Q: What does r2SCAN+U+rVV10 give for the strontium silver manganese chloride SrAgMnCl$_{6}$ in P$\bar{3}$1c?
A: The magnetic moment on the silver atom is -0.21 μB, the magnetic moment on the manganese atom is 4.17 μB and the magnetic moment on the chlorine atom is -0.04 μB.

Task: estimate the r2SCAN+rVV10 result for the rubidium gadolinium silver telluride RbGdAgTe$_{3}$ in Cmcm.
Answer: magnetic moment on the gadolinium atom 7.03 μB

Task: estimate the DFT (r2SCAN) result for Co3NiSb12 in R-3.
Answer: magnetic moment on the cobalt atom 0.22 μB and magnetic moment on the nickel atom 0.16 μB

Q: What does DFT (r2SCAN) give for NbCoAs in Pnma?
A: The magnetic moment on the niobium atom is 0.04 μB and the magnetic moment on the cobalt atom is 0.84 μB.

Q: What does r2SCAN+U give for RbMn3(CO3)4 in R32?
A: The magnetic moment on the manganese atom is 4.04 μB.

Q: What does r2SCAN+rVV10 give for K2LiEuI6 in Fm-3m?
A: The magnetic moment on the europium atom is 6.45 μB and the magnetic moment on the iodine atom is -0.06 μB.

Q: What does r2SCAN+U give for PuCm6O12 in R-3?
A: The magnetic moment on the plutonium atom is 2.94 μB and the Cm magnetic moment is 6.24 μB.

Q: What does DFT (r2SCAN) give for Ti4Pt2O in Fd-3m?
A: The magnetic moment on the platinum atom is 0.04 μB.